| Formula | Symmetry | Functional | Result |
|---|---|---|---|
| SrAg2 | Imma | r²SCAN | interband imaginary permittivity ε″ at 0.5 eV 55; interband imaginary permittivity ε″ at 0.75 eV 31; interband imaginary permittivity ε″ at 1 eV 18; interband imaginary permittivity ε″ at 1.25 eV 18; interband imaginary permittivity ε″ at 1.5 eV 19; interband imaginary permittivity ε″ at 2 eV 14 |
| AuHf4N2P | P-6m2 | r²SCAN | interband imaginary permittivity ε″ at 0.5 eV 47; interband imaginary permittivity ε″ at 0.75 eV 39; interband imaginary permittivity ε″ at 1 eV 39; interband imaginary permittivity ε″ at 1.25 eV 31; interband imaginary permittivity ε″ at 1.5 eV 30; interband imaginary permittivity ε″ at 2 eV 20 |
| B6Mg2Rh | Pbam | r²SCAN | interband imaginary permittivity ε″ at 3 eV 14; interband imaginary permittivity ε″ at 5 eV 7.6 |
| TiVW | Imma | r²SCAN | interband imaginary permittivity ε″ at 3 eV 22; interband imaginary permittivity ε″ at 5 eV 12 |
| Fe6Ge6Zr | P6/mmm | r²SCAN | interband imaginary permittivity ε″ at 3 eV 17; interband imaginary permittivity ε″ at 5 eV 13 |
| ordered AgIn0.5Al0.5 | C2/m | r²SCAN | interband imaginary permittivity ε″ at 3 eV 8.5; interband imaginary permittivity ε″ at 5 eV 3.0 |
| CNP2Ti4 | P-3m1 | r²SCAN | interband imaginary permittivity ε″ at 3 eV 14; interband imaginary permittivity ε″ at 5 eV 9.9 |
| HfMo6Nb5 | Immm | r²SCAN | interband imaginary permittivity ε″ at 0.5 eV 76; interband imaginary permittivity ε″ at 0.75 eV 41; interband imaginary permittivity ε″ at 1 eV 31; interband imaginary permittivity ε″ at 1.25 eV 29; interband imaginary permittivity ε″ at 1.5 eV 19; interband imaginary permittivity ε″ at 2 eV 19 |
| Au3Cu4Pd4 | Immm | r²SCAN | interband imaginary permittivity ε″ at 3 eV 9.6; interband imaginary permittivity ε″ at 5 eV 5.2 |
| orthorhombic GePd | - | r²SCAN | interband imaginary permittivity ε″ at 3 eV 15; interband imaginary permittivity ε″ at 5 eV 9.2 |
| Pt2AgAu | R-3m | r²SCAN | interband imaginary permittivity ε″ at 0.5 eV 40; interband imaginary permittivity ε″ at 0.75 eV 43; interband imaginary permittivity ε″ at 1 eV 33; interband imaginary permittivity ε″ at 1.25 eV 24; interband imaginary permittivity ε″ at 1.5 eV 20; interband imaginary permittivity ε″ at 2 eV 16 |
| YMgRh | Pnma | r²SCAN | interband imaginary permittivity ε″ at 0.5 eV 47; interband imaginary permittivity ε″ at 0.75 eV 36; interband imaginary permittivity ε″ at 1 eV 38; interband imaginary permittivity ε″ at 1.25 eV 32; interband imaginary permittivity ε″ at 1.5 eV 25; interband imaginary permittivity ε″ at 2 eV 20 |